Compound & Symmetry & Case & Functional & Remark & Formation energy [eV/atom] \\
\hline
ordered In$_{0.5}$Al$_{0.25}$Ga$_{0.25}$S$_{0.25}$Se$_{0.75}$ & P3m1, trigonal & periodic 1/1 multilayer & PET-OMat-S+D3(BJ) (machine-learned potential) & - & -0.54 \\
AgCuNiSn & Pm, monoclinic & - & PBE & doubtful: it includes the strain energy of another functional's geometry & 0.06 \\